Computed values

According to GGA-PBEsol, cleavage through a sheet of P on Co sites in the (0001) plane of Co (P63/mmc) (4.78 P per nm² or 1 per 4 primitive cells of the plane, neutral cell, cut between atomic planes 1.98 Å apart) (remark: this method missed its lab check) has a change in relaxed work of separation per P atom (bulk-to-surface segregation energy, negative if embrittling) of -0.95 eV and a relative shift of the relaxed separation work from the pure-crystal value of -14.3 %.

According to HSE06, fluorine substituting for tellurium in α-diarsenic tritelluride (C2/m, #12) (4i lattice site, nearest-neighbour shell of 3 As atoms, mean separation 2.82 Å) has a minimum F–As interatomic distance in charge state +1 of 1.78 Å, a displacement of F from the lattice site in charge state +1 of 1.11 Å, a minimum F–As interatomic distance in charge state -1 of 1.79 Å and a displacement of F from the lattice site in charge state -1 of 1.19 Å.

At the r²SCAN level, the 180° domain wall on the (110) plane in tetragonal PbTiO3 (biaxially strained by +1% in the plane perpendicular to the polarization) (remark: the same calculation in r2SCAN+rVV10 missed its lab check) shows a wall width 2ξ of a tanh profile of 2.4 Å.

At the r2SCAN + Boltzmann transport with a constant mean free path level, tetragonal KNb4O6 (P4/mmm, #123) (r2SCAN-relaxed structure) (remark: this method missed its lab check) shows an ordinary low-field Hall coefficient RH for B ∥ a at 295 K (negative for electrons) of 1.49 ×10⁻¹⁰ m³/C, an ordinary weak-field Hall coefficient at 295 K with the field along the c axis (negative for electron-like carriers) of 2.34 ×10⁻¹⁰ m³/C and a direction-averaged initial slope dρ_H/dB of the ordinary Hall resistivity at 295 K (negative if electron-like) of 1.77 ×10⁻¹⁰ m³/C.

At the HSE06 level, an O vacancy near the interface of SiO2 on Si0.75Ge0.25(001) strained to Si (interface 1, depth 1.8 Å into a-SiO2, 2 silicon neighbors) (remark: one site in one model) shows a spin-only total magnetic moment of the supercell, charge state 0 of 0.00 μB and a R_min(Si-Si) across the vacancy (charge 0) of 2.46 Å.

At the HSE06 on r2SCAN geometries level, an O atom (bonded to 3 Ga; 3.08 Å from the defect) at an O vacancy holding one H (charge +1; as H on metal; the missing O was bonded to 4 Ga; nearest metals Ga at 1.8 Å, Ga at 2.1 Å, Ga at 2.2 Å, Ga at 2.3 Å and Ga at 3.4 Å) in amorphous Ga2O3 (remark: such values missed their lab check; a learned potential made the glass) shows an electric quadrupole coupling constant C_Q of the O-17 nucleus of 5.90 MHz.

According to PBE0-D3(BJ)//ωB97X-D3(BJ), the gas-phase reaction Hf(CH3)2Cp2 + SiH3NHSiH3 → Hf(N(SiH3)2)(CH3)Cp2 + CH4 (second reactant: a molecular model of an imide bridge; surface modeled: silicon nitride) (remark: not checked against measurements) has a 298 K reaction enthalpy of -122.2 kJ mol⁻¹.

According to transition-state theory on optB88-vdW//r2SCAN+rVV10 (no better than guessing on published processes), the initial uptake of HfCl4 after the inhibitor aniline (100 Pa; a full layer wherever it stays) on bare Pt(111) as against amorphous SiO2 with 4.1 × 10¹⁴ OH/cm² (P_prec = 10 Pa) (remark: r2SCAN+rVV10 missed its lab check on sticking probabilities; first steps on ideal surfaces, not a film's selectivity; one patch of a glass that a learned potential made; the limits are for a further step that takes 1 s or no time; the slab has a lower form; this approach missed its lab check on selectivity) has a log10 uptake-rate ratio, Pt(111) over SiO2, at 250 °C (lower bound) of -3.1, a log10 uptake-rate ratio, Pt(111) over SiO2, at 350 °C (lower bound) of -5.1, an upper bound for the uptake rate on Pt(111) relative to that on SiO2, as log10, at 250 °C of 0.0 and an upper bound for the uptake rate on Pt(111) relative to that on SiO2, as log10, at 350 °C of 0.1.

At the LC-ωPBE-D3(BJ)/SMD//B3LYP-D4 level, hydrolytic cleavage of the zirconium–oxygen bond of the ZrO2 model compound Zr(OH)3-OZr(OH)3 facilitated by aqueous NH3 (3 additional explicit water molecules, 1 M etchant, hydrolysis) (remark: this method missed its lab check; includes the metal's uptake of water; the metal may hold too few waters; forms with a further bridge, which can be much lower, were left out) shows a ΔG(separated reactants → reactant complex) at 25 °C of -63.4 kJ mol⁻¹ and a G(product complex) − G(separated reactants) at 25 °C of -16.1 kJ mol⁻¹.

At the ωB97M-V//ωB97X-D3(BJ) level, the gas-phase oxidative addition Ru(chd)(CO)2 + H2O → RuH(chd)(OH)(CO)2 (chd: 1,3-cyclohexadiene) (remark: this method missed its lab check on activation energies; part of the path wasn't followed, so the barrier may be higher) shows a singlet TS enthalpy relative to isolated reactants (T = 298 K) of 96.1 kJ mol⁻¹.

According to HSE06, the gallium vacancy in wurtzite gallium mononitride (charge -1, spin 1, about Cs symmetry, nucleus: Ga with 4 N at 1.86 to 1.98 Å, 3.85 Å from the atom with the most spin, mean of 2 alike) has a nuclear quadrupole coupling constant (NQCC) of gallium-69 of -27.9 MHz, an EFG asymmetry (Vxx − Vyy)/Vzz of 0.05, an atomic spin population (Voronoi partitioning) of 0.000 electrons and an atomic d spin population ρd (PAW sphere) of 0.001 electrons.

According to r2SCAN-D4/SMD//B3LYP-D4 with no outer waters, [Ag(H2O)5]⁺(aq) + C3H3N2⁻(aq) ⇌ [Ag(C3H4N2)(OH)](aq) + 4 H2O (ligand, in any protonation state: pyrazole) (remark: the same calculation in ωB97M-V/SMD missed its lab check; the method's mean absolute error on like measurements is 8.8 log units; a structure keeps a stray imaginary mode) has a log10 K_assoc at T = 25 °C of 16.9.

According to PBEsol with a finer k-mesh on r2SCAN+rVV10 geometries, a T-phase (P4mm) PbTiO3 (001) layer between two grounded Pt (001) contacts (17 cation planes thick, ending in PbO, fcc Pt strained to fit the film, abrupt single-domain model, with Sr in place of all the outermost cations at its top interface) (remark: not checked against measurements) has an areal energy difference ΔE/A (polarised up minus polarised down) of 0.39 J m⁻².

According to a collision-limit estimate on r2SCAN-D4//PBE0-D3(BJ), the gas-phase reaction GaH2(OMe) → GaH(OMe) + H (remark: not checked against measurements) has an upper limit of log10 k∞ (k∞ in s⁻¹) at 200 °C of -18.6, an upper limit of log10 k∞ (k∞ in s⁻¹) at 300 °C of -12.4 and an upper limit of log10 k∞ (k∞ in s⁻¹) at 400 °C of -8.1.

According to r²SCAN, zirconium substituting for titanium in rocksalt titanium(IV) carbide (remark: not checked against measurements) has a V_rel of 6.4 Å³, a formation energy sensitivity to equibiaxial tensile strain in the (001) plane, ∂E_form/∂ε of -158 meV/% and a strain coefficient of the formation energy for uniaxial stress along [100], tension positive of -64 meV/%.

According to PBE0-D3(BJ)//ωB97X-D3(BJ), Cl⁺ fragment ion production via e⁻ + MoF3Cl → MoF3 + Cl⁺ + 2e⁻ in the gas phase (remark: not checked against measurements) has a thermodynamic threshold (T = 0 K) of 16.29 eV.